DFT results

the aqueous cleavage of the Si-N bond of Si(NH2)F2-NH2 (a cluster model of silicon nitride) by water (helped by H3PO4), 3 further explicit waters, etchant at 1 mol/L, associative path
functional: PBE0-D3(BJ)/SMD//B3LYP-D4
remark: this method missed its lab check
Gibbs energy of the seventh transition state relative to the separated reactants (Si-N breaks, 25 °C): -23.5 kJ/mol
relative free energy of the product complex (PC) at 25 °C, with the sum of the isolated reactants set to zero: -94.4 kJ/mol

aqueous Si-N acid hydrolysis of Si(NH$_{2}$)$_{3}$-NHSiH$_{3}$ (SiN cluster model) with H$_{3}$O⁺, associative attack at 1 molar etchant, with 3 more water molecules included explicitly
functional: DLPNO-CCSD(T)/CBS//B3LYP-D4 plus ωB97M-V/SMD solvation
remark: this method missed its lab check
Gibbs energy of the seventh transition state relative to the separated reactants (Si-N breaks, 25 °C): -48.4 kJ/mol
relative free energy of the product complex (PC) at 25 °C, with the sum of the isolated reactants set to zero: -111.9 kJ/mol

aqueous Si–N bond hydrolysis in the silicon nitride model cluster Si(NH$_{2}$)$_{2}$(OH)-NHSiH$_{3}$ with assistance from H$_{2}$PO$_{4}$⁻, associative attack at 1 molar etchant, with 3 more water molecules included explicitly
functional: ωB97M-V/C-PCM//B3LYP-D4
remark: this method missed its lab check
Gibbs energy of the seventh transition state relative to the separated reactants (H transfer, 25 °C): 9.1 kJ/mol
relative Gibbs energy of adduct IM7 at 25 °C (separated reactants = 0): -5.0 kJ/mol
Gibbs energy of the eighth transition state relative to the separated reactants (Si-N breaks, 25 °C): 6.3 kJ/mol
relative free energy of the product complex (PC) at 25 °C, with the sum of the isolated reactants set to zero: -38.0 kJ/mol

the aqueous cleavage of the Si-O bond of SiF3-OSi(NH2)3 (a cluster model of silicon oxynitride) by HF2⁻, 3 further explicit waters, etchant at 1 mol/L, associative path
functional: ωB97M-V/C-PCM//B3LYP-D4
remark: this method missed its lab check
Gibbs energy of the seventh transition state relative to the separated reactants (Si-O breaks, 25 °C): -4.1 kJ/mol
relative free energy of the product complex (PC) at 25 °C, with the sum of the isolated reactants set to zero: -46.3 kJ/mol

reaction of H$_{3}$O⁺(aq) with the SiCN model cluster Si(NH$_{2}$)$_{3}$-N(CH$_{3}$)SiH$_{3}$ that hydrolyzes the Si–N bond, associative attack at 1 molar etchant, with 3 more water molecules included explicitly
functional: LC-ωPBE-D3(BJ)/SMD//B3LYP-D4
remark: this method missed its lab check
Gibbs energy of the seventh transition state relative to the separated reactants (Si-N breaks, 25 °C): -56.1 kJ/mol
relative free energy of the product complex (PC) at 25 °C, with the sum of the isolated reactants set to zero: -144.5 kJ/mol